formula; space group; functional; result
orthorhombic Sn2SbSe4; Fdd2; r²SCAN; "unit-cell edge length a 13.95 Å; lattice constant b 13.97 Å; cell parameter along the c axis 8.221 Å; calculated density 5.596 g/cm³; mean nearest-neighbour distance 2.776 Å; shortest interatomic distance 2.727 Å"
monoclinic Sn2SiSeS3; Cm; HSE06; hole effective mass (harmonic mean over directions) 0.296 m0